DFT results

Crystal	Symmetry	System	Method	Remark	Result	expt.
N	C2/m, no. 12	at p = 1.5 GPa	r2SCAN+D3(BJ)	doubtful	hole effective mass (harmonic mean over directions) 3.660 m_e	-
C10H15N3O8	P1, no. 1	at p = 2 GPa	LDA	doubtful	hole effective mass (harmonic mean over directions) 5.030 m_e	-
Se4TeZr	C2/m, no. 12	ε_biax = -1.5% in the (100) plane	r2SCAN+D3(BJ)	-	hole effective mass (harmonic mean over directions) 0.184 m_e; E_strain 4.781 meV atom⁻¹; ⟨σ_∥⟩ (tension positive) -1.913 GPa	-
O4SrW	P2/c, no. 13	-	r2SCAN	-	hole effective mass (harmonic mean over directions) 1.861 m_e	-
C4H6N2S3	P21/c	-	r2SCAN+D4	doubtful	hole effective mass (harmonic mean over directions) 4.616 m_e	-
AgO3Se	P21/m, no. 11	at the lattice parameters of AgTeO3	PBEsol	doubtful	hole effective mass (harmonic mean over directions) 3.190 m_e	-
Mg2MoN4W	P-6m2, no. 187	-	r2SCAN	-	hole effective mass (harmonic mean over directions) 0.395 m_e	-
As2S2Se	R3m	-	HSE06+D3	doubtful	hole effective mass (harmonic mean over directions) 0.465 m_e	-
GaO6Y3	Cmc21, no. 36	+2.4% uniaxial deformation along [100]	HSE06	doubtful	hole effective mass (harmonic mean over directions) 1.784 m_e	-
B3In2N7Y2	Imm2, no. 44	-	r2SCAN	-	hole effective mass (harmonic mean over directions) 0.601 m_e	-
BaClS	C2/m, no. 12	-	PBEsol	doubtful: two programs disagree under PBEsol	hole effective mass (harmonic mean over directions) 2.437 m_e	-
wurtzite-stannite Cu2MgSe4Si	-	-0.5% uniaxial deformation along [010]	r2SCAN	-	hole effective mass (harmonic mean over directions) 0.531 m_e; E_strain 0.126 meV atom⁻¹; uniaxial normal stress (compression negative) -0.329 GPa	-
wurtzite CdSe	-	-1.2% uniaxial deformation along [1-100]	r2SCAN	-	hole effective mass (harmonic mean over directions) 0.282 m_e; E_strain 0.543 meV atom⁻¹; uniaxial normal stress (compression negative) -0.495 GPa	unstrained CdSe (P63mc): hole mass = 0.6 m_e (density-of-states)
ordered Cd0.5Mg0.5O	I-42d, no. 122	-	MS1	doubtful	hole effective mass (harmonic mean over directions) 1.106 m_e	-
Cl4Sb4Se3Te	P3m1, no. 156	(0001) in-plane biaxial strain of -2.4%, no out-of-plane cell relaxation	r2SCAN+D3(BJ)	-	hole effective mass (harmonic mean over directions) 0.682 m_e; E_strain 6.813 meV atom⁻¹; ⟨σ_∥⟩ (tension positive) -1.655 GPa	-
Y3TaO7	Cmcm	+4.5% shear strain between [001] and [100]	PBEsol	-	hole effective mass (harmonic mean over directions) 1.793 m_e; E_strain 8.156 meV atom⁻¹; shear stress σ_s 4.469 GPa	-